{"formula": "PdAu3Sn6", "sg": "P3m1, No. 156", "case": "-2.4% equibiaxial strain in (0001)", "xc": "r2SCAN meta-GGA", "ε⊥ (normal to the (0001) plane) [%]": 2.866}
{"formula": "La6CuAuAl6Si4", "sg": "P-62m, No. 189", "case": "+1.5% equibiaxial strain in (0001)", "xc": "r2SCAN meta-GGA", "ε⊥ (normal to the (0001) plane) [%]": -1.105}
{"formula": "alpha-AgGaO2", "sg": "R-3m", "case": "+2.25% biaxial strain in the (0001) plane", "xc": "HSE06 hybrid DFT", "ε⊥ (normal to the (0001) plane) [%]": -0.763}
{"formula": "ordered W0.5Mo0.5S0.25Se1.75", "sg": "P3m1, No. 156", "case": "+1.5% equibiaxial strain in (0001)", "xc": "r²SCAN+rVV10", "ε⊥ (normal to the (0001) plane) [%]": -0.678}
{"formula": "Ti2HfVN4", "sg": "R3m", "case": "-3% biaxial strain in the (0001) plane", "xc": "r2SCAN meta-GGA", "ε⊥ (normal to the (0001) plane) [%]": 2.370}
{"formula": "HfVMo2N4", "sg": "P3m1, No. 156", "case": "+1% equibiaxial strain in (0001)", "xc": "r2SCAN meta-GGA", "ε⊥ (normal to the (0001) plane) [%]": -0.582}
{"formula": "NpAlGa", "sg": "P6/mmm, No. 191", "case": "+3.6% equibiaxial strain in (0001)", "xc": "DFT (PBEsol)", "ε⊥ (normal to the (0001) plane) [%]": -2.255}
{"formula": "PbHfS3", "sg": "R3c, No. 161", "case": "-1.6% equibiaxial strain in (0001)", "xc": "HSE06 hybrid DFT", "ε⊥ (normal to the (0001) plane) [%]": 1.867}
{"formula": "CdCu7O8", "sg": "P3m1", "case": "-0.5% biaxial strain in the (0001) plane", "xc": "r2SCAN meta-GGA", "ε⊥ (normal to the (0001) plane) [%]": 0.512}
{"formula": "D019 Ti3Sn", "sg": "P63/mmc", "case": "+2% biaxial strain in the (0001) plane", "xc": "r2SCAN meta-GGA", "ε⊥ (normal to the (0001) plane) [%]": -1.260}
{"formula": "BaZn2As2", "sg": "P-3m1, No. 164", "case": "+2% equibiaxial strain in (0001)", "xc": "r2SCAN meta-GGA", "ε⊥ (normal to the (0001) plane) [%]": -1.114}
{"formula": "rhenium triboride", "sg": "R-3m, No. 166", "case": "-1.5% equibiaxial strain in (0001)", "xc": "r2SCAN meta-GGA", "ε⊥ (normal to the (0001) plane) [%]": 1.256}
{"formula": "PbGeSi", "sg": "P-3m1, No. 164", "case": "+1.2% equibiaxial strain in (0001)", "xc": "r2SCAN meta-GGA", "ε⊥ (normal to the (0001) plane) [%]": -2.481}
{"formula": "MgCd6S7", "sg": "R3m, No. 160", "case": "+1.5% equibiaxial strain in (0001)", "xc": "HSE06 hybrid DFT", "ε⊥ (normal to the (0001) plane) [%]": -1.315}
{"formula": "Ni5AgIn9", "sg": "P31m", "case": "-1% biaxial strain in the (0001) plane", "xc": "r2SCAN meta-GGA", "ε⊥ (normal to the (0001) plane) [%]": 0.611}
{"formula": "Sn3Te4", "sg": "R-3m", "case": "+0.75% biaxial strain in the (0001) plane", "xc": "r²SCAN+rVV10", "ε⊥ (normal to the (0001) plane) [%]": -0.688}
{"formula": "In2AlP2As", "sg": "P3m1, No. 156", "case": "+0.8% equibiaxial strain in (0001)", "xc": "HSE06 hybrid DFT", "ε⊥ (normal to the (0001) plane) [%]": -0.405}
{"formula": "ordered Si0.5Sn0.5", "sg": "P6_3mc, No. 186", "case": "+1% equibiaxial strain in (0001)", "xc": "r2SCAN meta-GGA", "ε⊥ (normal to the (0001) plane) [%]": -0.328}
{"formula": "Ge2Bi2S5", "sg": "P-3m1, No. 164", "case": "-1.2% equibiaxial strain in (0001)", "xc": "r²SCAN+rVV10", "ε⊥ (normal to the (0001) plane) [%]": 1.116}
{"formula": "SrBiFeNbO6", "sg": "R3, No. 146", "case": "-1.5% equibiaxial strain in (0001)", "xc": "r2SCAN meta-GGA", "ε⊥ (normal to the (0001) plane) [%]": 1.163}
{"formula": "Ga2AlN3", "sg": "P3m1, No. 156", "case": "+2% equibiaxial strain in (0001)", "xc": "HSE06 hybrid DFT", "ε⊥ (normal to the (0001) plane) [%]": -1.015}
{"formula": "dimagnesium silicate", "sg": "P-3m1, No. 164", "case": "-1.6% equibiaxial strain in (0001)", "xc": "HSE06 hybrid DFT", "ε⊥ (normal to the (0001) plane) [%]": 0.588}
{"formula": "Hf2MnCo3", "sg": "R-3m, No. 166", "case": "-1% equibiaxial strain in (0001)", "xc": "DFT (PBEsol)", "ε⊥ (normal to the (0001) plane) [%]": 0.779}
{"formula": "Hg3ZnS2Te2", "sg": "P3m1", "case": "+1.2% biaxial strain in the (0001) plane", "xc": "r2SCAN meta-GGA", "ε⊥ (normal to the (0001) plane) [%]": -0.848}
{"formula": "niobium(II) sulfide", "sg": "P-6m2, No. 187", "case": "+0.75% equibiaxial strain in (0001)", "xc": "r2SCAN meta-GGA", "ε⊥ (normal to the (0001) plane) [%]": -0.478}
{"formula": "Rb2CuNiCl6", "sg": "P-3m1, No. 164", "case": "+1% equibiaxial strain in (0001)", "xc": "r2SCAN meta-GGA", "ε⊥ (normal to the (0001) plane) [%]": -0.262}
{"formula": "ZrVN2", "sg": "P3m1, No. 156", "case": "+2% equibiaxial strain in (0001)", "xc": "r2SCAN meta-GGA", "ε⊥ (normal to the (0001) plane) [%]": -1.704}
{"formula": "In3Al3P2As4", "sg": "P3m1", "case": "-1.5% biaxial strain in the (0001) plane", "xc": "HSE06 hybrid DFT", "ε⊥ (normal to the (0001) plane) [%]": 0.807}
{"formula": "ZrSnPtSe6", "sg": "P3m1", "case": "+3% biaxial strain in the (0001) plane", "xc": "HSE06+D3", "ε⊥ (normal to the (0001) plane) [%]": -3.059}
{"formula": "LaHgSbS", "sg": "R-3m, No. 166", "case": "-1.2% equibiaxial strain in (0001)", "xc": "r2SCAN meta-GGA", "ε⊥ (normal to the (0001) plane) [%]": 0.789}
{"formula": "Ga4AlN2As3", "sg": "R3m, No. 160", "case": "+2% equibiaxial strain in (0001)", "xc": "r2SCAN meta-GGA", "ε⊥ (normal to the (0001) plane) [%]": -0.951}
{"formula": "Fe5Si", "sg": "P-3m1, No. 164", "case": "-1% equibiaxial strain in (0001)", "xc": "DFT (PBEsol)", "ε⊥ (normal to the (0001) plane) [%]": 0.666}